crystal, case, method, remark, result
B-O bond-breaking reaction in wet etching of borosilicate glass (modeled as a B(OH)F-OSi(OH)3 cluster) by aqueous H2F3⁻, "3 added explicit waters, c(etchant) = 1 mol/L, along the associative path", ωB97M-V/SMD//B3LYP-D4, "this method missed its lab check; no saddle was found, so a constrained structure stands in for it", electronic energy of the second transition state relative to the separated reactants (B-O breaks and 2 H transfers) -53.8 kJ/mol
aqueous cleavage of the Sn-O bond of Sn(CH3)(OH)2-OSn(OH)2CH3 (a cluster model of a tin-oxo resist) by HF with H3O⁺, "3 more waters included explicitly, 1 mol dm⁻³ etchant with its components already associated, metal first takes up the new ligand", ωB97M-V/SMD//B3LYP-D4, "this method missed its lab check; includes the metal's uptake of water; the metal may hold too few waters; forms with a further bridge, which can be much lower, were left out", electronic energy of the second transition state relative to the separated reactants (Sn-O breaks and H transfer) -136.5 kJ/mol; electronic energy of the product complex relative to the separated reactants -159.0 kJ/mol
"aqueous SiH2F-GeH3 + F⁻ reaction (Si–Ge cleavage, SiGe cluster model)", "3 added explicit waters, c(etchant) = 1 mol/L, along the associative path", ωB97M-V/SMD//B3LYP-D4, this method missed its lab check, electronic energy of the second transition state relative to the separated reactants (Si-Ge breaks) -23.9 kJ/mol; electronic energy of the second intermediate relative to the separated reactants (with the bond broken and a new group on the center) -28.0 kJ/mol
the aqueous oxidation of the In-As bond of In(OH)2(H2O)-AsH2 (a cluster model of InAs) by H2O2, "6 further explicit waters, etchant at 1 mol/L, multistep oxidation", ωB97M-V/SMD//B3LYP-D4, "this method missed its lab check; probably too high, as this functional overestimates saddles with a long O-O bond; includes the metal's uptake of water; the metal may hold too few waters", "electronic energy of the second transition state relative to the separated reactants (As-O forms, In-As breaks, O-O breaks and H transfer) 28.0 kJ/mol"
attack of the F⁻ ion on SiH(SiH3)2–Br (a cluster mimicking halogen-etched silicon) with Si–Br bond cleavage under aqueous conditions, "3 added explicit waters, c(etchant) = 1 mol/L, along the associative path", ωB97M-V/SMD//B3LYP-D4, "this method missed its lab check; no saddle was found, so a constrained structure stands in for it", electronic energy of the second transition state relative to the separated reactants (Si-Br breaks) -112.7 kJ/mol
"aqueous oxidation of the Si-H bond of Si-H at a corner of a ten-atom cage cut from silicon and capped with H, as on a (111) face (a cluster model of silicon) by H2O2 with NH3", "stepwise oxidation mechanism, with 3 additional explicit waters, etchant as a preformed complex at 1 M", ωB97M-V/SMD//B3LYP-D4, "this method missed its lab check; probably too high, as this functional overestimates saddles with a long O-O bond", "electronic energy of the second transition state relative to the separated reactants (H-O forms, Si-H breaks, O-O breaks and H transfer) 59.9 kJ/mol"
aqueous-phase acidic Si–Br hydrolysis with H3O⁺ in a Si(SiH3)3–Br cluster representing silicon after halogen etching, "2 added explicit waters, c(etchant) = 1 mol/L, along the associative path", ωB97M-V/SMD//B3LYP-D4, "this method missed its lab check; no saddle was found, so a constrained structure stands in for it; probably too high, as the hydronium must stay beside the bond", electronic energy of the second transition state relative to the separated reactants (Si-Br breaks) 14.1 kJ/mol
the aqueous cleavage of the Sn-O bond of Sn(OH)2F-OSn(OH)3 (a cluster model of SnO2) by H3PO4, "3 further explicit waters, etchant at 1 mol/L, a path on which the metal first binds the new group", ωB97M-V/SMD//B3LYP-D4, "this method missed its lab check; no saddle was found, so a constrained structure stands in for it; includes the metal's uptake of water; the metal may hold too few waters; forms with a further bridge, which can be much lower, were left out", electronic energy of the second transition state relative to the separated reactants (Sn-O breaks and H transfer) -163.4 kJ/mol
cleavage of the Si–O bond in Si(OH)F2-OH by aqueous HF2⁻, "3 added explicit waters, c(etchant) = 1 mol/L, along the associative path", ωB97M-V/SMD//B3LYP-D4, this method missed its lab check, electronic energy of the second transition state relative to the separated reactants (2 H transfers) -43.2 kJ/mol; electronic energy of the third intermediate relative to the separated reactants (adduct) -64.2 kJ/mol
wet-chemical oxidation of the Ge-H bond in Ge(GeH3)F2-H (cluster model for Ge) with aqueous PAA (peracetic acid), "1 M etchant, +3 explicit H2O, multi-step oxidation", ωB97M-V/SMD//B3LYP-D4, "this method missed its lab check; probably too high, as this functional overestimates saddles with a long O-O bond", "electronic energy of the second transition state relative to the separated reactants (H-O forms, Ge-H breaks, O-O breaks and H transfer) 75.2 kJ/mol"